DFT results

[DFT-HSE06] Na2TlAs [P2_1/m, monoclinic]: ΔHf = -0.3 eV/atom
[DFT-PBEsol] Hf2CS [R3m]: ΔHf = -1.4 eV/atom
[TM] HfTi3C2As2 [P3m1, trigonal] (remark: doubtful: it includes the strain energy of another functional's geometry): ΔHf = -1.0 eV/atom
[rMS-RPBEl] Hf3Ti2Sb3 [P6_3/mcm, hexagonal] (remark: doubtful: it includes the strain energy of another functional's geometry): ΔHf = -0.6 eV/atom
[DFT-r2SCAN] MgZnFe2Pd12 [I4/mmm] (remark: doubtful: it includes the strain energy of another functional's geometry): ΔHf = -0.3 eV/atom
[optB88-vdW] TiIrCo4 [F-43m, cubic] (remark: doubtful: it includes the strain energy of another functional's geometry): ΔHf = -0.2 eV/atom
[r2SCAN+D3(BJ)] AlAsSiS [P3m1, trigonal]: ΔHf = -0.6 eV/atom
[MACE-MPA-0 (machine-learned potential)] SrMg3Cu [P21/m]: ΔHf = -0.1 eV/atom
[PET-MAD-S 1.6 (machine-learned potential)] PdF4 (palladium tetrafluoride) [Cmce, orthorhombic] (remark: doubtful: it includes the strain energy of another functional's geometry): ΔHf = -1.3 eV/atom
[BEEF-vdW] Cs2SrPb2Se4 [C2/m] (remark: doubtful: it includes the strain energy of another functional's geometry): ΔHf = -1.1 eV/atom
[DFT-PBEsol] Pt8AgPd3Ge4 [Cm, monoclinic]: ΔHf = -0.3 eV/atom
[DFT (LDA)] baryte (barium sulfate) (remark: doubtful: it includes the strain energy of another functional's geometry): ΔHf = -2.6 eV/atom; vs experiment: formation enthalpy = -1465 kJ/mol (barite, 298 K)
[vdW-DF2] La4Ir2Rh [C2/m, monoclinic] (remark: doubtful: it includes the strain energy of another functional's geometry): ΔHf = -0.8 eV/atom
[SevenNet-l3i5 (machine-learned potential)] TiCoAl [P63/mmc]: ΔHf = -0.5 eV/atom
[DFT-PBEsol] Sc2GeN [P6_3/mmc, hexagonal]: ΔHf = -1.4 eV/atom
[DFT-r2SCAN] CaZn3Ta4N4O8 [P-42m, tetragonal]: ΔHf = -1.9 eV/atom
[DFT-r2SCAN] KAg3ZrSeS3 [R3m, rhombohedral]: ΔHf = -0.9 eV/atom
[MACE-MPA-0 (machine-learned potential)] SrMg2AsP [Cmmm]: ΔHf = -0.8 eV/atom
[r2SCAN+rVV10] MgPb3S3Se [Cm]: ΔHf = -0.9 eV/atom
[MACE-MPA-0 (machine-learned potential)] LiLa2TaO6 [R-3, rhombohedral]: ΔHf = -3.3 eV/atom
[optB88-vdW] TaFe2Pt [I-4m2, tetragonal] (remark: doubtful: it includes the strain energy of another functional's geometry): ΔHf = -0.3 eV/atom
[DFT-PBEsol] Pb5SnSeS5 [Pm, monoclinic]: ΔHf = -0.5 eV/atom
[DFT-PBEsol] Ti2Pt3Zn2 [R-3m, rhombohedral]: ΔHf = -0.7 eV/atom
[rev-vdW-DF2] α-La2W2O9 (remark: doubtful: it includes the strain energy of another functional's geometry): ΔHf = -3.0 eV/atom; vs experiment: formation enthalpy = -3707 kJ/mol, or -2.955 eV/atom
[MACE-MPA-0 (machine-learned potential)] YVN2 [P63/mmc]: ΔHf = -1.2 eV/atom
[r2SCAN-L] RbGeF2Cl [P2_1/m, monoclinic] (remark: doubtful: it includes the strain energy of another functional's geometry): ΔHf = -2.2 eV/atom
[DFT-r2SCAN] Cd8S4SeTe3 [Cm, monoclinic]: ΔHf = -0.7 eV/atom
[DFT-PBEsol] CoPtF6 [P-31c, trigonal]: ΔHf = -1.5 eV/atom
[DFT-HSE06] Ru2Co2NiAl5 [Amm2, orthorhombic] (remark: doubtful: it includes the strain energy of another functional's geometry): ΔHf = -0.7 eV/atom
[DFT-HSE06] MgTiRhPt [P-42m, tetragonal]: ΔHf = -0.9 eV/atom
[TM] LaNi2GeSb [P4/nmm, tetragonal] (remark: doubtful: it includes the strain energy of another functional's geometry): ΔHf = -0.8 eV/atom
[DFT-PBEsol] TiTaAl4 [Cmcm, orthorhombic]: ΔHf = -0.3 eV/atom